First-principles data

We ran r²SCAN+rVV10 on Ni3P(110) deposited on NdHg(110) and found that its work of separation is 2.54 J/m², its shortest distance across is 2.61 Å and its contact potential is 1.47 eV.
When RuO2(100) deposited on Cu(111), lattice match 2 is calculated with r²SCAN+rVV10, the work of separation is 2.03 J/m², the shortest distance across is 1.94 Å and the contact potential is 0.817 eV.